A neutral aluminum monovacancy (V_Al) in AlGaS₃ (R32) (pure-element reservoirs, 70-atom supercell) was studied in DFT-r2SCAN, where its defect formation energy equals 6.61 eV.

The (110) surface of Fr2Ni3Te4 (Fmmm) (5.7 Å film) was studied in BEEF-vdW, where its work function equals 3.11 eV.

Within WC, the (010) surface of ZnWO4 (P21/c) (11.7 Å film) (remark: doubtful: it includes the strain energy of another functional's geometry) is found to have a surface energy of 0.58 J/m2.

BaSr3TiCoO8 (Amm2) was studied in DFT-PBEsol, where its spin polarisation near the Fermi level equals -67.53 %, its largest spin moment on one atom equals 0.684 μB and its energy of mixing from Sr4TiCoO8 and Ba4TiCoO8 in the Cmmm structure equals 6.541 meV/atom.